Simulation summary

compound  case  functional  remark  result
loss of H⁺ from [Pt(C2H7NO)(H2O)2]²⁺ to form [Pt(C2H6NO)(H2O)2]⁺ in aqueous solution  ligand, in any protonation state: ethanolamine  ωB97M-V/SMD//B3LYP-D4 with no outer waters and a literature proton hydration energy  this method missed its lab check; the method's mean absolute error on like measurements is 4.1 log units  pKa at 25 °C -1.6; standard Gibbs energy of reaction at 25 °C -9.2 kJ/mol
the aqueous equilibrium [Y(C3H2O4)(H2O)5]⁺ ⇌ [Y(C3H2O4)(OH)(H2O)4] + H⁺  ligand, in any protonation state: malonate  DLPNO-CCSD(T)/CBS//B3LYP-D4 plus ωB97M-V/SMD solvation with no outer waters and a literature proton hydration energy  the same calculation in ωB97M-V/SMD missed its lab check; the method's mean absolute error on like measurements is 4.4 log units  pKa at 25 °C 10.8
the aqueous equilibrium [Sr(C6H6O7)(H2O)6] ⇌ [Sr(C6H5O7)(H2O)5]⁻ + H2O + H⁺  ligand, in any protonation state: citrate  ωB97M-V/SMD//B3LYP-D4 with 12 explicit outer waters  this method missed its lab check; the method's mean absolute error on like measurements is 1.6 log units  pKa at 25 °C 2.9; standard Gibbs energy of reaction at 25 °C 16.7 kJ/mol
loss of H⁺ and H2O from [Ba(C2H4NO2)(H2O)8]⁺ to give [Ba(C2H4NO2)(OH)(H2O)6] in water  ligand, in any protonation state: glycinate  ωB97M-V/SMD//B3LYP-D4 with 12 explicit outer waters  this method missed its lab check; the method's mean absolute error on like measurements is 1.6 log units  pKa at 25 °C 15.8; standard Gibbs energy of reaction at 25 °C 89.9 kJ/mol
loss of H⁺ from [Co(H3SiO4)(H2O)5]²⁺ to form [Co(H3SiO4)(OH)(H2O)4]⁺ in aqueous solution  ligand, in any protonation state: silicate  ωB97M-V/SMD//B3LYP-D4 with 12 explicit outer waters  this method missed its lab check; the method's mean absolute error on like measurements is 1.6 log units  pKa at 25 °C 4.9; standard Gibbs energy of reaction at 25 °C 28.0 kJ/mol
loss of H⁺ from [La(C4H5O6)(H2O)7]²⁺ to form [La(C4H4O6)(H2O)7]⁺ in aqueous solution  ligand, in any protonation state: L-tartrate  LC-ωPBE-D3(BJ)/SMD//B3LYP-D4 with no outer waters and a literature proton hydration energy  the same calculation in ωB97M-V/SMD missed its lab check; the method's mean absolute error on like measurements is 4.1 log units  pKa at 25 °C 1.2
deprotonation of [Ca(C6H4O2)(H2O)6] in water to give [Ca(C6H4O2)(OH)(H2O)4]⁻, H2O and H⁺  ligand, in any protonation state: catecholate  r²SCAN-D4/SMD//B3LYP-D4 with 12 explicit outer waters  the same calculation in ωB97M-V/SMD missed its lab check; the method's mean absolute error on like measurements is 2.6 log units  pKa at 25 °C 9.9
aqueous conversion of Ta(C2H3O2)2(OH)3 and H2O into the TaO(C2H3O2)2(OH)2(H2O)⁻ anion and H⁺  ligand, in any protonation state: acetate  PBE0-D3(BJ)/SMD//B3LYP-D4 with 12 explicit outer waters  the same calculation in ωB97M-V/SMD missed its lab check; the method's mean absolute error on like measurements is 2.2 log units  pKa at 25 °C 0.4